First-principles data

transition-state theory on optB88-vdW//r2SCAN+rVV10 gives the reaction N-H* + MoCl5 → N-MoCl4* + HCl at a full inhibitor layer of methanesulfonic acid (bound by MeSO3H + NH2* → CH3SO3* + NH3; 3.4 per nm²), less one molecule per cell, on amorphous Si3N4 with 4.3×10¹⁴ cm⁻² NH2 and 4.3×10¹⁴ cm⁻² NH (10 Pa gas pressure, 1.16 nm² cell) (remark: not checked against measurements; its edge-sharing tetrahedra may be unusually reactive; one patch of a glass that a learned potential made; the slab has a lower form; with estimated vibrations) a log10 of the net rate per site in s⁻¹, ignoring competing reactions (250 °C) of -0.3, a log10 of the net rate per site in s⁻¹, ignoring competing reactions (400 °C) of 0.1 and a log10 of the net rate per site in s⁻¹, ignoring competing reactions (550 °C) of 0.3.

optB88-vdW//rev-vdW-DF2 gives the surface reaction C2H5_ads → CH3_ads + CH2_ads over Ir(211) (remark: the same calculation in rev-vdW-DF2 missed its lab check) an activation barrier from the adsorbed reactant of 1.04 eV.

r2SCAN meta-GGA predicts that cleavage on the (100) plane of ZrC in Fm-3m (cut between atomic planes 2.36 Å apart, with Zr and C outermost on both sides) has a rigid separation energy (at a rigid opening of 1.05 Å) of 2.238 J/m², a rigid separation energy (at a rigid opening of 1.4 Å) of 2.758 J/m², a rigid separation energy (at a rigid opening of 1.9 Å) of 3.183 J/m², a rigid separation energy (at a rigid opening of 2.6 Å) of 3.437 J/m², a rigid separation energy (at a rigid opening of 3.6 Å) of 3.546 J/m² and a rigid separation energy (rigidly separated, far apart) of 3.580 J/m².

transition-state theory on r2SCAN+rVV10 predicts that methoxo(methyl)bis(methylcyclopentadienyl)hafnium adsorbed on a full inhibitor layer of acetic acid (bound by AcOH + OH* → C2H3O2* + H2O; 3.4 per nm²), less one molecule per cell, on amorphous SiO2 with 4.1 OH per 100 Å² of surface (1.45 nm² supercell) (remark: not checked against measurements; one patch of a glass that a learned potential made; the slab has a lower form; with estimated vibrations) has a Arrhenius activation energy of molecular desorption (250 °C) of 0.96 eV, a log10 of the prefactor of molecular desorption in s⁻¹ (250 °C) of 18.8, a log10 of the rate constant of molecular desorption in s⁻¹ (150 °C) of 7.3, a log10 of the rate constant of molecular desorption in s⁻¹ (250 °C) of 9.5 and a log10 of the rate constant of molecular desorption in s⁻¹ (350 °C) of 11.0.

ωB97M-V/SMD//B3LYP-D4 gives the aqueous cleavage of the Si-O bond of Si(CH2NH2)(OH)2-OSiH3 (a cluster model of a low-k film or a silane's monolayer) by HF with H3O⁺ (3 further explicit waters, etchant at 1 mol/L, its parts already together, associative path) (remark: this method missed its lab check; the change with temperature is unreliable) a Gibbs energy barrier at 80 °C (largest rise from the reactants or any minimum reached first) of 22.9 kJ/mol and a log10 of the Eyring rate per bond in s⁻¹ (80 °C, 1 mol/L of preassociated etchant) of 9.5.

HISS gives an interstitial B atom in 4H-silicon carbide (spin magnetic moments of 1 and 0 μB in charge states 0 and -1, respectively) (remark: one charge is never the lowest (negative U)) a mass-weighted displacement ΔQ between the charge states (0/-1) of 2.23 amu^½ Å and a largest displacement of an atom between the charge states (0/-1) of 0.37 Å.

r2SCAN+rVV10 predicts that wurtzite AlN with Ca on 12.5% of the cation sites and Sn on 12.5% of the cation sites (stress-free, one quasi-random Al36Ca6Sn6N48 cell) has an effective coordination number of Al of 3.9, a mean bond length of Al of 1.903 Å, an effective coordination number of Sn of 4.0, a mean bond length of Sn of 2.061 Å, an effective coordination number of Ca of 4.0 and a mean bond length of Ca of 2.257 Å.

r2SCAN+rVV10//rev-vdW-DF2 gives the reaction Mo(CO)2* → Mo(CO)* + CO* on Mo(321) precovered with 10.8 N per nm² (1.11 nm² cell) (remark: the same calculation in rev-vdW-DF2 missed its lab check on clean surfaces' barriers; the surface itself rearranges; the layer rearranges into a lower form than its reference; the layer has a lower arrangement that the search missed; the layer rearranges into a higher form than its reference, and a lower one may exist; the search may have missed a lower arrangement of the layer; only an estimate, as no saddle converged) a reverse activation barrier from the separately adsorbed products of 1.19 eV.

PBEsol ΔSCF on r2SCAN+rVV10 geometries predicts that an O atom (in C2H6AlO3; bonded to C and O; accepting an H bond from O) of the adsorbed product of the step O-AlMe2* + O3 → O-AlMe(CH2-OOOH)* (earlier: AlMe3 monomer binds at O-H and loses Me as CH4) on hydroxylated α-Al2O3(0001), with 15.3 bridging OH per nm² (coverage 0.73 per nm²) (remark: its lab check passed, but had no case like this; the product may have lower forms; less sure, as electrons probably drifted into a level that the hole pulls down) has a core-level O 1s binding energy (from the vacuum level of the adsorbate-free surface, calibrated to one measured line) of 537.52 eV and a core-level O 1s binding-energy shift (relative to the substrate's own line) of 3.17 eV.

r2SCAN with HSE06 band edges predicts that an interstitial Pd atom in cubic carbon in Fd-3m (best-case growth conditions for incorporation, μ_Pd = 0 eV with the elemental standard state as zero) (remark: a lower state may be missing; not converged with the cell's size; not checked against measurements) has a formation energy with Fermi level at valence band top (charge +1) of 20.25 eV, a formation energy with Fermi level at valence band top (charge 0) of 21.85 eV, a formation energy with Fermi level at valence band top (charge -1) of 25.15 eV, a formation energy with Fermi level at valence band top (charge -2) of 30.07 eV and a formation energy with Fermi level in mid gap of 21.85 eV.

r2SCAN ΔSCF on r2SCAN+rVV10 geometries gives a surface Hf atom (bonded to 5 O, and to O of the adsorbate; 0.8 Å below the adsorbate-free surface's top heavy atom) beside reacted O3 (split into O2 (on Hf) and O (on Hf and O)) on bare monoclinic HfO2(001) (coverage 0.95 per nm²) (remark: its lab check passed, but had no case like this; the surface is metastable, as it has a lower form; its calibration, in a metal, may not carry over; other products may be lower; less sure for a transition metal in a compound) a core-level Hf 4f7/2 binding energy (from the vacuum level of the adsorbate-free surface, calibrated to one measured line) of 22.00 eV.

rev-vdW-DF2//r2SCAN+rVV10 gives the etch step *CuF + *F → CuF2(g) (the Cu is an adatom, and takes F from the terrace) on Cu(100) with its terrace covered by 1.0 F per nm² (1.01 nm² surface cell) (remark: not checked against measurements) a reaction energy (to the adsorbed products, before desorption) of -0.18 eV.